According to PET-MAD-S 1.6 (machine-learned potential), AuCuSn2 (space group P-3m1) (uniaxial strain ∥ [1-100]: -1.5%) has an energy relative to the unstrained cell of 0.946 meV/atom and a uniaxial stress, positive in tension of -0.908 GPa.